Calculations on the Rh(O)H + H⁻ channel of DEA to gaseous Rh(O)H$_{2}$ with r2SCAN-D4//ωB97X-D3(BJ) (remark: not checked against measurements) yield a thermodynamic threshold (T = 0 K) of 1.90 eV.
Calculations on the gas-phase dissociative electron attachment e⁻ + GaH(OMe) → GaH + OCH3⁻ with PBE0-D3(BJ)//ωB97X-D3(BJ) (remark: not checked against measurements) yield a thermodynamic threshold (T = 0 K) of 0.88 eV.
Calculations on the GaHI + H⁻ channel of DEA to gaseous GaH$_{2}$I with B2GP-PLYP-D3(BJ)//ωB97X-D3(BJ) (remark: not checked against measurements) yield a thermodynamic threshold (T = 0 K) of 2.66 eV.
Calculations on the gas-phase ion-pair formation e⁻ + Ir(C4H6) → Ir⁻ + 1,3-C4H6⁺ + e⁻ (ligand: butadiene) with B2GP-PLYP-D3(BJ)//ωB97X-D3(BJ) (remark: not checked against measurements) yield a thermodynamic threshold (T = 0 K) of 9.67 eV.
Calculations on the gas-phase dissociative ionization e⁻ + AlH2(OSiMe3) → AlH(OSiMe3)⁺ (rearranged) + H + 2 e⁻ with PBE0-D3(BJ)//ωB97X-D3(BJ) (remark: not checked against measurements) yield a thermodynamic threshold (T = 0 K) of 9.81 eV.
With B2GP-PLYP-D3(BJ)//ωB97X-D3(BJ), we obtain for the gas-phase dissociative electron attachment e⁻ + PhCHO → Ph⁻ + HCO (parent molecule: benzaldehyde) (remark: not checked against measurements) a thermodynamic threshold (T = 0 K) of 3.14 eV.
With r2SCAN-D4//ωB97X-D3(BJ), we obtain for F⁺ fragment ion production via e⁻ + TeF$_{3}$ → TeF$_{2}$ + F⁺ + 2e⁻ in the gas phase (remark: not checked against measurements) a thermodynamic threshold (T = 0 K) of 21.05 eV.
With B2GP-PLYP-D3(BJ)//ωB97X-D3(BJ), we obtain for the gas-phase ion-pair formation e⁻ + WF6(NHMe2) → WF5(NHMe2)⁺ + F⁻ + e⁻ (remark: not checked against measurements) a thermodynamic threshold (T = 0 K) of 8.31 eV.
Calculations on gas-phase negative ion formation via e⁻ + ScCl$_{2}$I → ScClI⁻ + Cl with r2SCAN-D4//ωB97X-D3(BJ) (remark: not checked against measurements) yield a thermodynamic threshold (T = 0 K) of 3.68 eV.
Calculations on the gas-phase dissociative electron attachment e⁻ + SnCl4(NHMe2) → SnCl3(NHMe2)⁻ + Cl with ωB97M-V//ωB97X-D3(BJ) (remark: not checked against measurements) yield a thermodynamic threshold (T = 0 K) of -0.01 eV.
With B2GP-PLYP-D3(BJ)//ωB97X-D3(BJ), we obtain for H⁺ fragment ion production via e⁻ + B(O)H → BO + H⁺ + 2e⁻ in the gas phase (remark: not checked against measurements) a thermodynamic threshold (T = 0 K) of 18.30 eV.
Calculations on the gas-phase ion-pair formation e⁻ + Ru(allyl)I(CO)3 → RuI(CO)3⁻ + allyl⁺ + e⁻ with B2GP-PLYP-D3(BJ)//ωB97X-D3(BJ) (remark: not checked against measurements) yield a thermodynamic threshold (T = 0 K) of 7.56 eV.
With r2SCAN-D4//ωB97X-D3(BJ), we obtain for the gas-phase ion-pair formation e⁻ + HfMe(NMe2)2 → HfMe(NMe2)⁺ + NMe2⁻ + e⁻ (remark: not checked against measurements) a thermodynamic threshold (T = 0 K) of 9.43 eV.
With B2GP-PLYP-D3(BJ)//ωB97X-D3(BJ), we obtain for the gas-phase dissociative ionization e⁻ + InCl2(Me-amd) → InCl(Me-amd) + Cl⁺ + 2 e⁻ (Me-amd: N,N'-dimethylacetamidinato) (remark: not checked against measurements) a thermodynamic threshold (T = 0 K) of 16.91 eV.
Calculations on the gas-phase dissociative electron attachment e⁻ + AlMe2(nBu) → AlMe(nBu)⁻ + CH3 with B2GP-PLYP-D3(BJ)//ωB97X-D3(BJ) (remark: not checked against measurements) yield a thermodynamic threshold (T = 0 K) of 2.58 eV.
With PBE0-D3(BJ)//ωB97X-D3(BJ), we obtain for the gas-phase ion-pair formation e⁻ + C2N2 → CN⁺ + CN⁻ + e⁻ (parent molecule: cyanogen) (remark: not checked against measurements) a thermodynamic threshold (T = 0 K) of 16.26 eV.
With B2GP-PLYP-D3(BJ)//ωB97X-D3(BJ), we obtain for gas-phase SiH⁺ production via e⁻ + SiH(OH) → SiH⁺ + OH + 2e⁻ (remark: not checked against measurements) a thermodynamic threshold (T = 0 K) of 12.94 eV.
Calculations on OH⁻ formation from gaseous Re(OH)$_{3}$ by electron-induced ion-pair dissociation, leaving Re(OH)$_{2}$⁺ with r2SCAN-D4//ωB97X-D3(BJ) (remark: not checked against measurements; includes a large, rough spin-orbit shift; a ground state's spin is unsure) yield a thermodynamic threshold (T = 0 K) of 10.12 eV.
With B2GP-PLYP-D3(BJ)//ωB97X-D3(BJ), we obtain for the gas-phase dissociative electron attachment e⁻ + InMe3(NCMe) → InMe3⁻ + MeCN (NCMe: acetonitrile) (remark: not checked against measurements) a thermodynamic threshold (T = 0 K) of 0.28 eV.
With B2GP-PLYP-D3(BJ)//ωB97X-D3(BJ), we obtain for the electron-impact fragmentation of BH$_{2}$(NH$_{3}$) gas into the cation BH(NH$_{3}$)⁺ and the atomic anion H⁻ (remark: not checked against measurements) a thermodynamic threshold (T = 0 K) of 9.69 eV.
Calculations on the gas-phase electron–BH(NH$_{3}$) collision process yielding the B(NH$_{3}$)⁺ fragment ion, a neutral H atom and 2 free electrons with CCSD(T)//ωB97X-D3(BJ) (remark: not checked against measurements; a ground state's spin is unsure; spin-contaminated) yield a thermodynamic threshold (T = 0 K) of 9.34 eV.
Calculations on the gas-phase dissociative electron attachment e⁻ + SiH3(iPr) → SiH3 + iPr⁻ with B2GP-PLYP-D3(BJ)//ωB97X-D3(BJ) (remark: not checked against measurements) yield a thermodynamic threshold (T = 0 K) of 3.70 eV.
Calculations on gas-phase negative ion formation via e⁻ + FeF$_{2}$(CO)$_{4}$ → FeF(CO)$_{4}$⁻ + F with B2GP-PLYP-D3(BJ)//ωB97X-D3(BJ) (remark: not checked against measurements; the double hybrid and the other functionals disagree; a ground state's spin is unsure) yield a thermodynamic threshold (T = 0 K) of -1.06 eV.
With B2GP-PLYP-D3(BJ)//ωB97X-D3(BJ), we obtain for the CH$_{2}$F⁺ + CF$_{2}$ + 2e⁻ fragmentation channel of gas-phase CH$_{2}$FCF$_{2}$ under electron impact (parent molecule: 1,1,2-trifluoroethyl radical) (remark: not checked against measurements) a thermodynamic threshold (T = 0 K) of 11.46 eV.
With r2SCAN-D4//ωB97X-D3(BJ), we obtain for H⁺ fragment ion production via e⁻ + SbHBr$_{2}$ → SbBr$_{2}$ + H⁺ + 2e⁻ in the gas phase (remark: not checked against measurements) a thermodynamic threshold (T = 0 K) of 16.09 eV.
Calculations on the gas-phase dissociative electron attachment e⁻ + AsCl2(SH) → AsCl2 + SH⁻ with PBE0-D3(BJ)//ωB97X-D3(BJ) (remark: not checked against measurements) yield a thermodynamic threshold (T = 0 K) of 0.30 eV.
Calculations on the gas-phase dissociative ionization e⁻ + SnCl(OH)2 → Sn(OH)2⁺ + Cl + 2 e⁻ with CCSD(T)//ωB97X-D3(BJ) (remark: not checked against measurements) yield a thermodynamic threshold (T = 0 K) of 11.31 eV.
Calculations on the gas-phase dissociative ionization e⁻ + GeHBr → GeH⁺ + Br + 2 e⁻ with ωB97M-V//ωB97X-D3(BJ) (remark: not checked against measurements) yield a thermodynamic threshold (T = 0 K) of 11.05 eV.
With r2SCAN-D4//ωB97X-D3(BJ), we obtain for the gas-phase dissociative electron attachment e⁻ + RuCl4 → RuCl3 + Cl⁻ (remark: not checked against measurements; a ground state's spin is unsure) a thermodynamic threshold (T = 0 K) of -0.96 eV.
With B2GP-PLYP-D3(BJ)//ωB97X-D3(BJ), we obtain for Cl⁺ fragment ion production via e⁻ + CHClBr → CHBr + Cl⁺ + 2e⁻ in the gas phase (remark: not checked against measurements; a ground state's spin is unsure) a thermodynamic threshold (T = 0 K) of 16.57 eV.
With CCSD(T)//ωB97X-D3(BJ), we obtain for the electron-impact fragmentation of YCl$_{2}$(SH) gas into the cation YCl(SH)⁺ and the atomic anion Cl⁻ (remark: not checked against measurements) a thermodynamic threshold (T = 0 K) of 8.27 eV.
Calculations on the gas-phase ion-pair formation e⁻ + Mo(NtBu)Cl2 → Mo(NtBu)Cl⁺ + Cl⁻ + e⁻ with PBE0-D3(BJ)//ωB97X-D3(BJ) (remark: not checked against measurements) yield a thermodynamic threshold (T = 0 K) of 7.99 eV.